Sn₄S₅Se₂Te (space group Cm) / r²SCAN / heat of formation: -0.41 eV atom⁻¹